First-principles data

free-standing (001) slab of polar orthorhombic (Pca21) ZrO₂ with 6 cation layers, after in-plane cell relaxation, using pre-relaxation areas, no surface passivation, c as polar axis, P+ and P− faces as cut | one-shot HSE06 on r2SCAN+rVV10 orbitals and geometries (remark: not checked against measurements) | E(parent bulk) − E(monoclinic P21/c bulk) 62.4 meV per cation
substrate-free HfO₂ film 8 cation layers thick, cut parallel to the (100) plane of the tetragonal P42/nmc crystal, Miller indices referred to a 3.6 × 3.6 × 5.2 Å cell, 3 H₂O adsorbed per 37 Å² surface cell on each side | LDA on r2SCAN+rVV10 geometries (remark: not checked against measurements) | E(parent bulk) − E(monoclinic P21/c bulk) 114.6 meV per cation